P6_3mc InN with a substitutional Se_N concentration of 4.5×10²⁰ cm⁻³ (1.39% of N sites), periodic neutral impurities, r2SCAN lattice of the undoped host, spin-orbit coupling neglected | TASK on r²SCAN geometries (remark: not checked against measurements) | v_doped/v_undoped (band velocity at the Fermi surface, supercell folding corrected) 1 | Bloch character of the unfolded band at the Fermi energy 99 % | Se contribution to the band at the Fermi level 0.5 % | fraction of the band on the replaced host atom prior to doping, at the Fermi surface 0.9 %
amorphous SiO2 with 4.1 OH per nm², band of the Hf-N stretch of N bonded to two C and Hf (one mode per cell) at the reacting site after the step (O)2Hf(NEtMe)2* + H2O → (O)2Hf(NEtMe)(OH)* + HNEtMe (earlier: Hf(NEtMe)4 binds at O-H and loses NEtMe as HNEtMe, then the grafted group loses NEtMe as HNEtMe to another O-H), 1.5 nm² cell | GGA-PBEsol (remark: not checked against measurements; one small patch, and a learned potential made the glass; the product may have lower forms; less sure, as it couples to atoms that were held; rough, from few k-points) | infrared intensity per cell, sum of the two in-plane polarizations 270 km/mol
fluorinated (110) face of rutile-phase SnO₂ carrying 4.7 terminal and 4.7 bridging fluorine atoms per square nanometer, Mo atom (in Cl2MoO2; bonded to 2 O and 2 Cl, and to 2 F of the surface) of reacted MoO2Cl2 (turned into Cl2FMoO2 (with F from the slab, on F and Sn)), surface coverage 0.78 nm⁻² | PBEsol ΔSCF on r²SCAN+rVV10 geometries (remark: its lab check passed, but had no case like this; its calibration, in a metal, may not carry over; other products may be lower; functionals disagree widely; less sure for a transition metal in a compound) | EB(Mo 3d5/2) (adsorbate-free surface E_vac = 0, calibrated to one experimental line) 238.85 eV
reduced-density amorphous InGaZnO₄ (ρ = 5.53 g cm⁻³), H atom (neighbours In at 1.78 Å (which has 3 O); nearest O at 2.73 and 2.77 Å) at an O vacancy with one H 2.6 Å away (charge 0; as H on metal; the missing O was bonded to 4 In; the metals nearest to the vacant site are In at 2.1 Å, In at 2.2 Å, In at 2.6 Å, In at 2.7 Å and Ga at 3.6 Å) | HSE06 on r²SCAN geometries (remark: not checked against measurements; a learned potential made the glass; this form is never the stable one in HSE06) | ¹H isotropic hyperfine parameter a 64.7 MHz | principal ¹H hyperfine coupling constant of least magnitude 63.2 MHz | intermediate-magnitude principal value of the ¹H hyperfine tensor 64.1 MHz | principal ¹H hyperfine coupling constant of greatest magnitude 66.8 MHz
a Ge vacancy near the interface of HfO2 on Ge(001), 3.2 Å into the Ge from interface 1, the upper (001) face of Ge against HfO2, at a site bonded to 4 Ge, Fermi level at the VBM of Ge, against Ge | HISS (remark: one site in one model; includes a wider rearrangement of the stack; an unsure charge correction; not checked against measurements) | defect formation energy in charge state +4 -0.37 eV | defect formation energy in charge state +3 -0.36 eV | defect formation energy in charge state +2 -0.14 eV | defect formation energy in charge state +1 0.57 eV
Al3Sc (Pm-3m), Y on Sc's site, rich limits set by the pure elements or spontaneous vacancies, ignoring other compounds | RPBE on r²SCAN geometries (remark: not checked against measurements) | solution energy of Y under Al-rich conditions, relative to bulk Y -1.51 eV | solution energy of Y under Sc-rich conditions, relative to bulk Y 0.24 eV
missing Si atom close to the Si₄O₅N₂/Si(001) heterointerface, 2.1 Å into the Si from interface 1, Si coordination 4 | HSE06 (remark: one site in one model; one charge is only metastable; this method missed its lab check) | vertical CTL (+2 → +1) referenced to the Si VBM 0.35 eV | ionic relaxation energy in charge state +1 after a vertical transition from charge state +2 0.49 eV | ΔQ (+2/+1) 3.0 amu^½ Å
polar orthorhombic (Pca21) HfO2 with Er on 6.25% of the cation sites and compensating vacancies on 1.56% of the O sites, clamped to the polar phase's (111) plane at +2% biaxial strain, in its own lowest orientation, one quasi-random Hf30Er2O63 cell | r²SCAN+rVV10 (remark: not checked against measurements) | minimum pseudocubic lattice parameter 5.076 Å | median of the three pseudocubic lattice parameters 5.105 Å | longest edge of the pseudocubic cell 5.286 Å
polar orthorhombic (Pca21) Hf0.5Zr0.5O2 with Ti on 12.5% of the cation sites, (001) film at +2% biaxial strain, one quasi-random Hf14Zr14Ti4O64 cell, uniform polarization reversal with the polar and spacer layers swapping roles | GGA-PBEsol (remark: not checked against measurements) | energy barrier to polarisation reversal, ΔEb 0.9 meV per formula unit | reaction energy of polarization switching, E_final − E_initial, without dopant rearrangement -4.4 meV per formula unit | Ps = ΔP/2 along the c axis 39.1 μC cm⁻²
Zn(C2H5)2 adsorbed on Rh(111) precovered with 15.9 Zn per nm², 1.01 nm² cell | RPBE//rev-vdW-DF2 (remark: the same calculation in rev-vdW-DF2 missed its lab check on clean surfaces) | adsorbate binding energy (negative = attractive) 0.48 eV
amorphous Ru₈₀P₂₀ with one Ru atom replaced by Mg, mean of the per-site values | RPBE on r²SCAN geometries (remark: not checked against measurements; a learned potential made the glass) | substitutional energy with respect to bulk magnesium and bulk ruthenium -0.26 eV
C₂H₄ on Si(100)-(2×1) with each dimer atom capped by a single F, coverage 0.85 per nm², reacted: 2 of its C on 1 Si, inserted into a surface bond, and in the surface 1 Si-Si bond opened | HSE06-D3//r²SCAN+rVV10 (remark: not checked against measurements; other products may be lower) | ΔE_ads, reactive, from the gas phase (exothermic < 0) -1.85 eV